Simulation summary

formula & symmetry & system & method & remark & result \\
\hline
ordered Hf₀.₅Zr₀.₅O₂ & Pc & Y–Mg defect pair (Y_Hf–Mg_Hf), polar orthorhombic phase, Hf and Zr in alternate (001) planes, charge 0, spin 1/2, about C1 symmetry, nucleus: O with 2 Zr at 2.03 to 2.06 Å and 1 Y at 2.25 Å, 2.66 Å from the atom with the most spin & HSE06 hybrid DFT & a lower, rearranged state exists & principal component of A(¹⁷O) with the smallest absolute value -0.71 MHz; ¹⁷O A-tensor eigenvalue of intermediate magnitude -0.98 MHz; ¹⁷O A-tensor eigenvalue of largest magnitude -14.7 MHz; core correction A_1c to the ¹⁷O Fermi-contact hyperfine coupling 3.75 MHz \\
α-cristobalite SiO₂(101) surface with 4.9 single silanol groups/nm² & - & reaction Zn-O-H* + SiCl4 → Zn-O-SiCl3* + HCl (next cycle's ligand exchange; following O-H* + ZnMe2 → O-ZnMe* + CH4 and then O-ZnMe* + H2O → O-Zn(OH)* + CH4; the grafted Zn is bonded to one O and one OH of the surface), 1.63 nm² cell & rev-vdW-DF2//r2SCAN+rVV10 & r2SCAN+rVV10 missed its lab check on barriers; a higher saddle may lie on the way; other bonds change too & E_a from an intermediate 1.17 eV; saddle-point energy relative to the reactant asymptote -0.14 eV; reverse barrier from an intermediate 1.18 eV \\
hydroxylated α-phase Al₂O₃(0001) bearing 15.3 μ-OH per nm² & - & one impact of a neutral 50 eV Ar atom, incident along the normal, on a line that passes 1.44 Å from H 0.8 Å above the top and 0.95 Å from O at the top, slab at 0 K, depths below the host's highest atom, negative above it & r2SCAN molecular dynamics & the total energy wasn't well conserved; one trajectory, not a mean & slab KE at t = 25.1 fs 12.05 eV; slab KE at t = 32 fs 13.95 eV; slab KE at t = 114.1 fs 13.92 eV; slab KE at t = 177.3 fs 12.97 eV; slab KE at t = 211.5 fs 12.43 eV; slab KE at t = 260.9 fs 11.93 eV \\
cubic yttrium sesquioxide & Ia3̄ & Y-site Fe (Fe_Y), on the Y site with 6 O neighbours at a mean 2.28 Å, net spin 4 μB at charge -1 and 3 μB at charge -2, in a metastable form at charge -1 & DD-r2SCAN & a lower electronic state was found; a real capture probably passes through an excited state; such barriers missed their lab check, and real ones can be far lower & electron capture barrier E_b (classical, CCD, initial charge state q = -1) 0.08 eV; Marcus barrier for electron capture in charge state -1 0.07 eV \\